Simulation summary

GaTe (gallium(II) telluride) (space group No. 160) was studied in PBE+D3(BJ), where its density equals 5.500 g/cm³, its mean distance to the nearest neighbour equals 2.563 Å, its lattice constant a equals 4.079 Å, its lattice constant c equals 24.80 Å and its mean distance from the Te site to its 3 nearest neighbours equals 2.680 Å. As measured, GaTe (monoclinic, C2/m) has a density of 5.44 g/cm³.
Within PBE, Mn2Fe3PtNi4 (space group No. 99) is found to have a density of 9.548 g/cm³, a mean distance to the nearest neighbour of 2.535 Å, a lattice constant a of 2.654 Å, a lattice constant c of 17.46 Å and a mean distance from the Pt site to its 12 nearest neighbours of 2.691 Å.
Within PBEsol, PtAg (space group No. 6) is found to have a density of 16.10 g/cm³, a mean distance to the nearest neighbour of 2.772 Å, a lattice constant a of 4.844 Å, a lattice constant b of 2.775 Å, a lattice constant c of 6.973 Å and a β of the conventional cell of 90.01 °.
Within PBE, LuNbO4 (lutetium niobate) (space group No. 65) is found to have a density of 7.040 g/cm³, a mean distance to the nearest neighbour of 2.024 Å, a lattice constant a of 6.884 Å, a lattice constant b of 7.084 Å, a lattice constant c of 3.210 Å and a mean distance from the Lu site to its 6 nearest neighbours of 2.216 Å.
Within PBE, LiInS2 (lithium indium sulfide) (space group No. 156) is found to have a density of 3.191 g/cm³, a mean distance to the nearest neighbour of 2.435 Å, a lattice constant a of 4.122 Å and a mean distance from the In site to its first shell of neighbours of 2.523 Å. Experiment gives LiInS2 (orthorhombic, Pna21) a density of 3.54 g/cm³.
Within PBEsol, cubic molybdenum monocarbide is found to have a density of 8.811 g/cm³, a mean distance to the nearest neighbour of 2.167 Å, a lattice constant a of 4.334 Å and a mean distance from the Mo site to its 6 nearest neighbours of 2.167 Å. Experiment gives it a density of 9.15 g/cm³ (fcc) and a = 4.27 Å (α, fcc).
Within PBEsol, AgCdN (space group No. 187) is found to have a density of 7.343 g/cm³, a mean distance to the nearest neighbour of 2.124 Å, a lattice constant a of 3.836 Å, a lattice constant c of 4.158 Å and a mean distance from the Cd site to its 3 nearest neighbours of 2.215 Å.
Pd2CrNiO4 (space group No. 10) was studied in PBEsol, where its density equals 7.523 g/cm³, its mean distance to the nearest neighbour equals 1.948 Å, its lattice constant a equals 4.937 Å, its lattice constant b equals 2.892 Å, its lattice constant c equals 6.205 Å and its β of the conventional cell equals 105.1 °.
Within LDA, TiPtCo2Si4 (space group Pm) (at 10 GPa) is found to have a density of 7.819 g/cm³, a mean distance to the nearest neighbour of 2.286 Å and a mean distance from the Co site to its 12 nearest neighbours of 2.623 Å.
ScIrSb (space group No. 189) was studied in PBEsol, where its density equals 10.68 g/cm³, its mean distance to the nearest neighbour equals 2.721 Å, its lattice constant a equals 6.756 Å, its lattice constant c equals 4.237 Å and its mean distance from the Sb site to its 9 nearest neighbours equals 2.797 Å.
In (indium) (space group No. 12) was studied in PBE, where its density equals 6.861 g/cm³, its mean distance to the nearest neighbour equals 3.199 Å, its lattice constant a equals 3.429 Å, its lattice constant b equals 5.672 Å, its lattice constant c equals 3.199 Å and its β of the conventional cell equals 116.7 °. In the lab, In (face-centred tetragonal, I4/mmm) shows a density of 7.29 g/cm³ (293 K, X-ray diffraction).
LaYPt4Ga4 (space group No. 99) was studied in PBEsol, where its density equals 11.57 g/cm³, its mean distance to the nearest neighbour equals 2.623 Å, its lattice constant a equals 4.156 Å, its lattice constant c equals 10.69 Å and its mean distance from the Ga site to its first shell of neighbours equals 2.522 Å.